Calculated properties

formula; method; remark; result
I4/mcm W2B(001) on P63/mmc MoSe2(0001); r2SCAN+rVV10; this method failed a lab check: work of separation; W_sep 1.63 J/m2
I41/a CaWO4(001) with a F-43m BN(100) overlayer; r2SCAN+rVV10; -; "W_sep 2.54 J/m2; closest atomic contact across the interface 1.50 Å; interface dipole 2.75 eV"
P42/mnm GeO2(100) with a Fm-3m PbS(100) overlayer; r2SCAN+rVV10; -; "W_sep 0.40 J/m2; closest atomic contact across the interface 3.13 Å; interface dipole -1.26 eV"
I4/mcm Ta2B(101) with a R-3m SrSn2As2(0001) overlayer; r2SCAN+rVV10; -; "W_sep 2.09 J/m2; closest atomic contact across the interface 2.27 Å; work function difference (film minus the substrate) 0.14 eV"
I-42d ZnSnP2(100) with an I4mm BaSrTi2O6(110) [perovskite (100)] overlayer; r2SCAN+rVV10; -; "W_sep 0.37 J/m2; closest atomic contact across the interface 1.67 Å; interface dipole -3.59 eV"
In(101)/TaN-ended tungsten carbide-type TaN(10−11); r2SCAN+rVV10; -; "W_sep 1.89 J/m2; min(W_sep, 2γ_metal) 1.03 J/m2; contact angle 0 °; equilibrium interface separation deq 2.31 Å"
P63/mmc WSe2(0001) on P-3m1 ZrSe2(0001); r2SCAN+rVV10; -; "W_sep 0.29 J/m2; closest atomic contact across the interface 3.54 Å; interface dipole -0.27 eV"
P4/nmm Ba2OTe(001) with a P-1 Ca2V2O7(101) overlayer; r2SCAN+rVV10; -; "W_sep 0.47 J/m2; closest atomic contact across the interface 2.79 Å; interface dipole -0.16 eV"
Pbcn W2C(111) with a Pbcn Mo2C(111) overlayer; r2SCAN+rVV10; -; "W_sep 6.91 J/m2; closest atomic contact across the interface 2.09 Å; work function difference (film minus the substrate) -0.30 eV"
P-4m2 HgCdTe2(001) [zincblende (100)] with a P21/c ZrO2(11-1) overlayer; r2SCAN+rVV10; -; "W_sep 0.35 J/m2; closest atomic contact across the interface 2.49 Å; interface dipole -0.07 eV"
C2/m Al2O3(100) with an I-42d CuInTe2(001) overlayer; r2SCAN+rVV10; -; "W_sep 0.16 J/m2; closest atomic contact across the interface 3.22 Å; interface dipole 0.01 eV"
P-3m1 SrMg2N2(0001) with a Fm-3m PbSe(100) overlayer; r2SCAN+rVV10; -; "W_sep 0.75 J/m2; closest atomic contact across the interface 2.42 Å; interface dipole 0.78 eV"